{"formula": "InSb", "sg": "F-43m", "case": "in tension along [111], other stresses relaxed", "xc": "RPBE", "σ_true (tension, ε = 1%) [GPa]": 0.57, "σ_true (tension, ε = 2.5%) [GPa]": 1.42, "σ_true (tension, ε = 5%) [GPa]": 2.74, "σ_true (tension, ε = 7.5%) [GPa]": 3.87, "σ_true (tension, ε = 10%) [GPa]": 4.81, "σ_true (tension, ε = 12.5%) [GPa]": 5.44}
{"formula": "TS2 of aqueous Si-N scission by H₂F₃⁻ (silicon nitride modeled as the cluster Si(NHSiH₃)₂F-NHSiH₃)", "case": "3 further explicit waters, etchant at 1 mol/L, associative path; at this point: 4 H transfers", "xc": "ωB97M-V/SMD//B3LYP-D4", "Si(central)–N(leaving) Wiberg index": 0.77, "IAO partial charge of the central Si [e]": 1.82, "intrinsic atomic orbital (IAO) charge of the departing nitrogen [e]": -1.18}
{"formula": "aqueous [MoF3(OH)2(H2O)]⁻", "case": "distorted octahedral, triplet", "xc": "ωB97M-V/SMD//B3LYP-D4 with no outer waters", "IAO partial charge of Mo [e]": 1.79, "mean IAO ligand charge ⟨q(F)⟩ [e]": -0.68, "IAO fragment charge of coordinated H2O [e]": 0.14, "mean IAO partial charge on the OH ligands [e]": -0.45, "most positive IAO partial charge among the hydrogen atoms [e]": 0.433, "electron spin population at the molybdenum centre": 1.83}
{"formula": "wurtzite gallium(III) nitride", "case": "Cu substituting for Ga, Δμi = 0 for all elements, relative to the elemental phases", "xc": "rev-vdW-DF2 with HSE06 band edges", "remark": "not checked against measurements", "defect formation energy with EF halfway between the VBM and CBM [eV]": 4.06, "equilibrium charge state for a mid-gap Fermi level [e]": -1}
{"formula": "isolated neutral F–Tl diatomic system", "case": "lowest state found, repulsive part of V(R), classical collision of moving Tl with stationary F, lab-frame projectile energy", "xc": "scalar-relativistic r2SCAN", "remark": "not checked against measurements", "nuclear contribution to the stopping cross section at 1176 eV [eV Å²]": 633, "nuclear contribution to the stopping cross section at 3527 eV [eV Å²]": 1150, "nuclear contribution to the stopping cross section at 11758 eV [eV Å²]": 1980, "nuclear contribution to the stopping cross section at 35273 eV [eV Å²]": 2900}
{"formula": "(dimethylamino)trimethylsilane adsorbed on clean W(110)", "case": "intact molecule, surface coverage 0.88 nm^-2", "xc": "r2SCAN+rVV10", "surface distortion energy [eV]": 0.14, "adsorbate distortion energy [eV]": 0.37, "interaction energy between the deformed adsorbate and the deformed surface [eV]": -1.89, "nonlocal dispersion contribution to the adsorption energy [eV]": -0.75}
{"formula": "bond scission of adsorbed CH₃NH₂ that gives CH₃* and NH₂* on the Si-terminated (111) surface of NiSi₂", "xc": "harmonic transition-state theory on r2SCAN+rVV10//rev-vdW-DF2", "remark": "the same calculation in rev-vdW-DF2 missed its lab check on barriers", "200 °C forward rate constant, log10(k/s⁻¹)": -6.2, "300 °C forward rate constant, log10(k/s⁻¹)": -2.9, "400 °C forward rate constant, log10(k/s⁻¹)": -0.5, "log10 kb (s⁻¹ per site, unit coverages) at 300 °C": -14.8, "log10 of the probability of reaction per surface impingement from the gas at 300 °C": -9.1}
{"formula": "Th3P4-type La₃Se₄", "case": "r²SCAN geometry", "xc": "DFT-r2SCAN", "remark": "without dispersion, so weakly bound layers or chains may lie too far apart", "areal ballistic conductance for transport normal to the (001) plane [×10¹⁵ S/m²]": 0.277, "areal ballistic conductance for transport normal to the (110) plane [×10¹⁵ S/m²]": 0.285, "areal ballistic conductance for transport normal to the (111) plane [×10¹⁵ S/m²]": 0.299}
{"formula": "hydroxylated m-ZrO₂(1̄11) with 4.5 bridging OH/nm²", "case": "reaction Mo(C6H6)2 → Mo(C6H6)* + C6H6, supercell area 1.33 nm², p_gas = 10 Pa", "xc": "transition-state theory on optB88-vdW//r2SCAN+rVV10", "remark": "r2SCAN+rVV10 missed its lab check on sticking probabilities; a lower path may exist; from a constrained structure, not a true saddle; with estimated vibrations", "Arrhenius activation energy of the reaction from the adsorbed state at 250 °C [eV]": 2.17, "base-10 logarithm of the unimolecular rate constant from the adsorbed state in s⁻¹ at 250 °C": -8.6}
{"formula": "the gas-phase reaction TiFCl3 → TiCl3 + F", "xc": "a collision-limit estimate on r2SCAN-D4//PBE0-D3(BJ)", "remark": "not checked against measurements", "log10 of an upper bound on the high-pressure rate constant in s⁻¹ at 200 °C": -44.6, "log10 of an upper bound on the high-pressure rate constant in s⁻¹ at 300 °C": -33.8, "log10 of an upper bound on the high-pressure rate constant in s⁻¹ at 400 °C": -26.3}
{"formula": "gas-phase ion-pair formation e⁻ + TiCp2Cl → TiCpCl⁺ + Cp⁻ + e⁻", "xc": "ωB97M-V//ωB97X-D3(BJ)", "remark": "not checked against measurements", "0 K thermochemical threshold energy [eV]": 8.58}
{"formula": "TiN (100), bare", "case": "tricarbonyl(trimethylenemethane)ruthenium adsorbed on a full inhibitor layer of methanethiol (bound by MeSH → CH3S* + ½ H2; 6.2 per nm²), less one molecule per cell,, 1.78 nm² periodic slab model", "xc": "optB88-vdW//r2SCAN+rVV10", "remark": "not checked against measurements", "molecular adsorption energy (negative if bound) [eV]": -0.42}